DFT results

MACE-MPA-0+D3(BJ) (machine-learned potential) gives a 2D sheet of SnPtS3Se (+6% uniaxial strain along a shortest lattice vector, other dimensions held) an energy difference ΔE with respect to the unstrained lattice of 30.83 meV per atom and a uniaxial stress as force per unit width (positive for tension) of 4.190 N/m.
B3PW91 gives BaK2S2 [P-3m1] (+1% uniaxial strain along [11-20], other dimensions held) a computed energy gap of 4.20 eV.
LDA predicts that rutile germanium dioxide has a theoretical density of 6.295 g cm⁻³, a nearest-neighbor distance averaged over all atoms of 1.875 Å, a lattice parameter a of 4.384 Å, a length of lattice vector c of 2.872 Å and a shortest Ge–X distance (X any atom) of 1.875 Å. Measurements on it find a density of 6.24 g/cm³ (tetragonal) and a = 4.39, c = 2.86 Å (rutile).
GGA-PBE predicts that CdHg2SeTe2 [P3m1] has a mean atomic volume of 34.5 Å³ per atom.